First-principles data

| formula | system | functional | remark | result |
|---|---|---|---|---|
| hydrogenated amorphous silicon carbonitride (a-SiCN:H, 39 at.% H, Si36N22C28H54 cell) | reaction Si-C + H2 → Si-H + H-C of one molecule with one Si-C bond, at one 1.85 Å bond picked as typical, with the attacked Si bonded to 1 H, 1 N and 2 C, and the leaving C to 1 H and 3 Si at angles of 106°, 110° and 116° to the bond | r²SCAN+rVV10 | this method missed its lab check on reaction energies; the glass is a bond-switching model | energy of reaction from the separated gas molecule and glass, negative when energetically favored 1.56 eV |
| the reaction NHN* → NH* + N* on Ru(10-15) | - | r²SCAN+rVV10//rev-vdW-DF2 | not checked against measurements | surface reaction energy ΔE, each adsorbate in its own cell -1.31 eV |
| AlN(0001), with NH2 on three in four of the top Al atoms and NH3 on the rest | reaction MoO2Br2 → MoO2Br2* (in which the surface's N-H bond parts), 1.00 nm² cell | optB88-vdW//r²SCAN+rVV10 | not checked against measurements; the polar slab has an unscreened field | ΔEr for forming the adsorbed products from the non-interacting reactants, with the surface annealed -0.68 eV |
| methylated a-SiO2 representing SiOCH, with surface densities of 2.8 nm⁻² for Si-CH3 and 1.4 nm⁻² for OH | reaction O-H* + Ru(cymene)(chd) → O-Ru(chd)(cymene·H)* (Ru(cymene)(chd) = (1,3-cyclohexadiene)(p-cymene)ruthenium) at a full inhibitor layer of bis(dimethylamino)dimethylsilane (bound by SiMe2(NMe2)2 + H* → SiC4H12N* + C2H7N; 0.7 per nm²), 1.45 nm² cell | r²SCAN+rVV10 | not checked against measurements; one patch of a glass that a learned potential made; the slab may have a lower form | reaction energy with the products still adsorbed, referenced to the separated reactants 0.23 eV |
| model ruthenium native oxide, disordered RuO2 on Ru(0001), OH density 3.8 per nm² | reaction Ru(tmm)(CO)3 → Ru(tmm)(CO)2* + CO (Ru(tmm)(CO)3 = tricarbonyl(trimethylenemethane)ruthenium) at a full inhibitor layer of acetic acid (bound by AcOH + OH* → C2H3O2* + H2O; 3.8 per nm²), 1.57 nm² cell | r²SCAN+rVV10 | not checked against measurements; one patch of a glass that a learned potential made | overall energy change of reaction from isolated reactants to isolated products 0.51 eV |
| otherwise H-covered Si(001)-2×1 with unrebonded SB steps | reaction SiH2Cl* + H* → SiH2* + HCl(g) (elimination from an adsorbed fragment; the group's Cl leaves with the other site's H) at two neighbouring atoms of a step's edge (Si-SiH2Cl and Si-H), 4.73 nm² cell | RPBE//r²SCAN+rVV10 | not checked against measurements | reaction energy to separated products at the most favourable site found 1.54 eV |
| clean Co(0001) | reaction [C5H7O2]* + Ru(tmm)(CO)3 → [C5H7O2]Ru(tmm)(CO)2* + CO (Ru(tmm)(CO)3 = tricarbonyl(trimethylenemethane)ruthenium) at a full inhibitor layer of acetylacetone (enol) (bound by Hacac → C5H7O2* + ½ H2; 2.7 per nm²), 1.47 nm² cell | optB88-vdW//r²SCAN+rVV10 | not checked against measurements; the separated products may be too high | overall energy change of reaction from isolated reactants to isolated products 1.17 eV |
| elementary step Me-amd_ads + CH3OH_ads → HMe-amd_ads + CH3O_ads on the (111) facet of Rh | HMe-amd: N,N'-dimethylacetamidine, Me-amd: N,N'-dimethylacetamidinate | optB88-vdW//rev-vdW-DF2 | not checked against measurements | surface reaction energy ΔE, each adsorbate in its own cell -0.08 eV |